crystal  symmetry  functional  result
C26H26O2N10S14  P-1  G0W0 with the Bethe-Salpeter equation (from r²SCAN)  lowest direct exciton energy (G0W0+BSE) 2.44 eV; calculated exciton binding energy included in the optical gap 0.31 eV; lowest singlet exciton binding energy based on G0W0 quasiparticle energies 0.31 eV
Ge2ClF3  P213  G0W0 with the Bethe-Salpeter equation (from r²SCAN)  lowest direct exciton energy (G0W0+BSE) 5.45 eV
LuMoO4F  P21/c  G0W0 with the Bethe-Salpeter equation (from r²SCAN)  lowest direct exciton energy (G0W0+BSE) 4.53 eV; calculated exciton binding energy included in the optical gap 1.95 eV
AlVO4  I-4  G0W0 with the Bethe-Salpeter equation (from r²SCAN)  lowest direct exciton energy (G0W0+BSE) 3.75 eV; calculated exciton binding energy included in the optical gap 2.96 eV
Te2O4I  P-1  G0W0 with the Bethe-Salpeter equation (from r²SCAN)  lowest direct exciton energy (G0W0+BSE) 2.70 eV
alpha-quartz SiO2  P3221  G0W0 with the Bethe-Salpeter equation (from r²SCAN)  lowest direct exciton energy (G0W0+BSE) 8.87 eV; calculated exciton binding energy included in the optical gap 1.19 eV
LaBN2  R-3c  G0W0 with the Bethe-Salpeter equation (from r²SCAN)  lowest direct exciton energy (G0W0+BSE) 3.22 eV
SrCdSb2O7  Imma  G0W0 with the Bethe-Salpeter equation (from r²SCAN)  lowest direct exciton energy (G0W0+BSE) 3.76 eV; calculated exciton binding energy included in the optical gap 0.26 eV
chalcopyrite LiAlTe2  -  G0W0 with the Wannier-Mott model (from r²SCAN)  lowest direct exciton energy (G0W0+BSE) 3.70 eV
KLiMgTe2  I-4m2  G0W0 with the Bethe-Salpeter equation (from r²SCAN)  lowest direct exciton energy (G0W0+BSE) 3.83 eV; calculated exciton binding energy included in the optical gap 0.24 eV
SnNbO3F  Pna21  G0W0 with the Bethe-Salpeter equation (from r²SCAN)  lowest direct exciton energy (G0W0+BSE) 4.27 eV; calculated exciton binding energy included in the optical gap 0.85 eV
MgZr2O5  Cmcm  G0W0 with the Bethe-Salpeter equation (from r²SCAN)  lowest direct exciton energy (G0W0+BSE) 6.01 eV; calculated exciton binding energy included in the optical gap 0.99 eV
chalcopyrite LiInSe2  -  G0W0 with the Wannier-Mott model (from r²SCAN)  lowest direct exciton energy (G0W0+BSE) 3.04 eV
C42H22O2N6S8  P-1  G0W0 with the Bethe-Salpeter equation (from r²SCAN)  lowest direct exciton energy (G0W0+BSE) 1.84 eV; calculated exciton binding energy included in the optical gap 0.38 eV; lowest singlet exciton binding energy based on G0W0 quasiparticle energies 0.38 eV